DFT results

Mg2VN3 (Cmc21, no. 36) by DFT-PBEsol → G 46 GPa, elastic modulus 122 GPa
Ba2SiSe3S (P21/m, no. 11) by diffusion Monte Carlo on cohesion (with LDA's fixed nodes) → E_coh (DMC) 4.48 eV per atom
Fe5Al4Si (P4/mmm, no. 123) by revTPSS → ΔE_f -0.38 eV per atom
antiperovskite Ti3TlC by DFT-r2SCAN → bulk modulus B_0 155 GPa
stoiberite (Cu5V2O10) by r2SCAN+U → G 38 GPa, elastic modulus 91 GPa
Ba3N2 (R-3c) by DFT-r2SCAN → V/N 26.5 A^3/atom
ErCo2B2 (I4/mmm), (103) surface, no spin by DFT-r2SCAN → workfunction 3.97 eV
ErMnAl (Imma, no. 74) by DFT-r2SCAN (remark: 4f moments left out) → maximum on-site magnetic moment 3.72 μB, net magnetization 0.00 T, absolute value of the spin polarization at E_F 0.00 %, energy change from FM to the most stable non-FM ordering -60 meV per magnetic atom